Calculated properties

With WC, we obtain for In4Al2AsBi5 (P3m1) (remark: doubtful: it includes the strain energy of another functional's geometry) a formation energy of 0.06 eV/atom. Calculations on Hg2Sn2Bi3As (C2) with PET-OMAD-S (machine-learned potential) yield a formation energy of 0.10 eV/atom. With vdW-DF-cx, we obtain for Ga3AlN3As (Pm) (remark: doubtful: it includes the strain energy of another functional's geometry) a formation energy of -0.47 eV/atom. With r²SCAN, we obtain for rhombohedral Pt₃NiBa₈ (R3̄m) a formation energy of -0.52 eV/atom. Calculations on Pt3Zn (Cmmm) with r²SCAN+SOC yield a formation energy of -0.34 eV/atom. With GGA-PBEsol, we obtain for AuCu2SiS4 (I-42m) a formation energy of -0.37 eV/atom. With HSE, we obtain for AgLaCoAl2 (P4/mmm) (remark: doubtful: it includes the strain energy of another functional's geometry) a formation energy of -0.16 eV/atom. Measurements on SiP (Cmc21) find a formation enthalpy of -61.9 kJ/mol (298 K). With HSE06+D3(BJ), we obtain for hexagonal SiP (P6₃mc) a formation energy of 0.05 eV/atom. Calculations on V2Pt3Ir3 (P-6m2) with DFT-LDA (remark: doubtful: it includes the strain energy of another functional's geometry) yield a formation energy of -0.44 eV/atom. With MACE-MPA-0 (machine-learned potential), we obtain for NaLiZnO2 (P3m1) a formation energy of -1.65 eV/atom. Calculations on Sr3SiO5 (P-43m) with r²SCAN (remark: doubtful: two programs disagree under PBEsol) yield a formation energy of -3.18 eV/atom. Calculations on trigonal PbSi₆C (P3m1) with r²SCAN+SOC yield a formation energy of 0.47 eV/atom. Calculations on cubic ZnCo₂Fe (Fm3̄m) with GGA-PBEsol yield a formation energy of -0.04 eV/atom. Calculations on monoclinic Sn₃S₂I₂ (C2/m) with HSE yield a formation energy of -0.46 eV/atom. With r²SCAN+D3(BJ)-ATM, we obtain for rhombohedral SnRh₂Ba (R3̄m) a formation energy of -0.49 eV/atom. Calculations on BaAuGa2Si (I4mm) with r²SCAN yield a formation energy of -0.53 eV/atom. Calculations on CaBiO3 (R3) with r²SCAN yield a formation energy of -2.02 eV/atom. Calculations on monoclinic ZrRb₂F₄Cl₂ (C2/m) with HSE yield a formation energy of -3.08 eV/atom. With MACE-MPA-0 (machine-learned potential), we obtain for orthorhombic Ga₂Co₃Ge (Cmmm) a formation energy of -0.23 eV/atom. Calculations on HfNb2C2 (R-3m) with PET-MAD-S 1.6 (machine-learned potential) yield a formation energy of -0.83 eV/atom. With SevenNet-l3i5 (machine-learned potential), we obtain for hexagonal NbZr₅N₆ (P6̄m2) a formation energy of -1.57 eV/atom. With r²SCAN, we obtain for Lu2Zr2Ag (I4/mmm) a formation energy of -0.08 eV/atom. With DFT-LDA, we obtain for orthorhombic MoNbTi₂Si₄ (Pmm2) (remark: doubtful: it includes the strain energy of another functional's geometry) a formation energy of -0.43 eV/atom. With r²SCAN, we obtain for tetragonal ScAgTe₂ (P4̄m2) a formation energy of -0.80 eV/atom.